First-principles data

compound	symmetry	system	method	remark	result
MgV4AlC2	P-6m2	(11-20) surface, 4.4 Å film	r²SCAN+D3(BJ)	-	density of states within about 0.2 eV of the Fermi level 0.623 states/eV per atom
Au5 In4 Ni1(010)	C2/m	t_film = 8.0 Å	HSE	-	density of states within about 0.2 eV of the Fermi level 0.303 states/eV per atom
In5 Pt1 Y3(10-10)	P-62m	t_film = 12.8 Å	r²SCAN+SOC	-	density of states within about 0.2 eV of the Fermi level 0.481 states/eV per atom
Ag1 Al6 Cu1 Ni2(11-20)	P3m1	t_film = 8.2 Å	GGA-PBEsol	-	density of states within about 0.2 eV of the Fermi level 0.333 states/eV per atom
MgTi	P4/nmm	(101) surface, 10.9 Å film	SCAN+rVV10	-	density of states within about 0.2 eV of the Fermi level 0.711 states/eV per atom
Co1 Hf1 In1 Ir1(110)	F-43m	t_film = 6.7 Å	HSE	-	density of states within about 0.2 eV of the Fermi level 0.341 states/eV per atom; spin polarisation near the Fermi level -5.90 %; largest spin moment on one atom 1.718 μB
Mg6In2N	Fm-3m	(111) surface, 15.3 Å film	HSEsol	-	density of states within about 0.2 eV of the Fermi level 0.368 states/eV per atom
Pd4 Ti1(001)	I4/m	t_film = 7.7 Å	DFT-LDA	-	density of states within about 0.2 eV of the Fermi level 0.769 states/eV per atom
Cr1 V3(010)	Immm	t_film = 8.3 Å	DFT-LDA	-	density of states within about 0.2 eV of the Fermi level 1.311 states/eV per atom
As2 La2 Pt1	P63/mmc	-	r²SCAN	-	density of states within about 0.2 eV of the Fermi level 0.153 states/eV per atom
Ag1 Ga1 Zn1(100)	I4mm	t_film = 12.1 Å	HSE	doubtful	density of states within about 0.2 eV of the Fermi level 0.204 states/eV per atom
Pd2 Sn1 Ti1	I4/mmm	-	GGA-PBEsol	-	density of states within about 0.2 eV of the Fermi level 0.528 states/eV per atom; mean Fermi velocity 2.820 10⁵ m/s; shear modulus (Hill average) 25.98 GPa; Young's modulus (Hill average) 74.07 GPa; elastic constant C11 226.3 GPa; elastic constant C12 105.2 GPa
BaSr2Mg2In2	R-3m	(11-20) surface, 13.0 Å film	SG4	-	density of states within about 0.2 eV of the Fermi level 0.863 states/eV per atom
Al1 Ga2 Ni3(110)	P4/mmm	t_film = 8.1 Å	GGA-PBEsol	-	density of states within about 0.2 eV of the Fermi level 0.508 states/eV per atom
CaCo2Si2	-	(100) film, about 10 Å thick	MS0	-	density of states within about 0.2 eV of the Fermi level 0.514 states/eV per atom
Cu1 In1 La1(10-10)	P-62m	t_film = 12.9 Å	r²SCAN+SOC	-	density of states within about 0.2 eV of the Fermi level 0.740 states/eV per atom